Compound & Case & Functional & Remark & Result \\
\hline
surface reaction H2O(ads) + I(ads) → HI(ads) + OH(ads) on Mo(110) bearing 6.2 preadsorbed I per nm² & surface cell area 1.12 nm² & optB88-vdW//rev-vdW-DF2 & the same calculation in rev-vdW-DF2 missed its lab check on clean surfaces' barriers; the path may rise further; only an estimate, as no saddle converged & barrier height from the separately adsorbed reactants 1.03 eV; reverse activation barrier from the separately adsorbed products 0.05 eV \\
Rh(CH2CHCH2)3* + H* -> Rh(CH2CHCH2)2* + CH3CHCH2* on Rh (100) & - & r2SCAN+rVV10//rev-vdW-DF2 & the same calculation in rev-vdW-DF2 missed its lab check; a bond is so stretched that an adsorbate may be little more than its pieces; the saddle is only one stage's, and another may be higher; the barrier may be far too high, as the path may not begin at the reactant's lowest pose; the path may not begin at the reactant's pose; DFT didn't follow the whole path; the saddle is mainly another motion than the bond's breaking & barrier height from the separately adsorbed reactants 1.15 eV \\